First-principles data

Crystal; Space group; Case; Functional; Remark; Result
wurtzite AlN; P63mc; C on N's site, in the growth that favours it most; r²SCAN with HSE06 band edges; -; "formation energy with Fermi level at valence band top (charge +3) 1.21 eV; formation energy with Fermi level at valence band top (charge +2) 1.61 eV; formation energy with Fermi level at valence band top (charge +1) 1.31 eV; formation energy with Fermi level at valence band top (charge 0) 2.19 eV; formation energy with Fermi level at valence band top (charge -1) 4.09 eV"
calcite-type InBO3; R-3c; interstitial In; r²SCAN with HSE06 band edges; further charges may be stable; "transition level above valence band (+3/+2) 3.08 eV; transition level below conduction band (+3/+2) 1.62 eV; transition level above valence band (+2/+1) 3.21 eV; transition level below conduction band (+2/+1) 1.49 eV"
SrAl4 intermetallic; I4/mmm, No. 139; (001) surface, terminated by Sr over Al and, on the other side, terminated by Al over 2 Al; r²SCAN; -; "mean surface energy 1.12 J/m²; mean tensile surface stress averaged over directions 0.6 N/m"
calcium aluminum phosphide Ca3AlP3; Pnma, No. 62; Ca vacancy, 4c site (0.35, 0.25, 0.0); r²SCAN with HSE06 band edges; -; "unpaired electrons (charge -1) 1; unpaired electrons (charge -2) 0.00"
ordered Ga0.125Al0.875N; Cm, No. 8; N-on-Ga antisite defect; DD-RSH-CAM; -; emission width at 300 K (electron capture at charge +1) 0.62 eV
Mn2FeAl3 intermetallic; P4/mmm, No. 123; (001) surface, terminated by Mn over Al and Mn; r²SCAN; -; work function 3.7 eV
zirconium iron phosphide ZrFe4P2; P42/mnm, No. 136; dilute Mo dopant; r²SCAN; it replaces Fe; "heat of solution at saturation 0.85 eV; change of volume 4.2 Å³ per solute atom; solute moment -0.1 μB"
Na2PdP2O7; C2/c, No. 15; C dopant on an O site, 8f site at (0.11, 0.22, 0.01), most favorable growth conditions for the defect; r²SCAN with HSE06 band edges; -; formation energy with Fermi level in mid gap 6.86 eV
molybdenum nickel phosphide MoNiP2; P63/mmc, No. 194; (0001) surface, terminated by a half-occupied layer of Ni over P; r²SCAN; -; outer atoms move out from slab middle (Ni) -0.24 Å
6H-perovskite Ba3CoSb2O9; -; (10-10) surface, terminated by a half-occupied layer of Ba2Co2 over O; r²SCAN+U; -; "empty surface states below conduction bottom 0.26 eV; tensile surface stress averaged over directions -0.2 N/m"
Pr3NS3; Pnma, No. 62; (001) surface, terminated by S over S, Pr, Pr, Pr, NS, NS, Pr, Pr, Pr, S, S, S, S and 2 Pr, from the bulk band edges; HSE06; 4f levels left out; ionization energy 6.0 eV
MgZnSe2; I-42d; Zn on Se's site; r²SCAN+rVV10 with HSE06 band edges; further charges may be stable; "transition level above valence band (+4/+2) 0.14 eV; transition level below conduction band (+4/+2) 2.92 eV; transition level above valence band (+2/+1) 1.55 eV; transition level below conduction band (+2/+1) 1.51 eV; transition level above valence band (+1/0) 1.72 eV; transition level below conduction band (+1/0) 1.34 eV"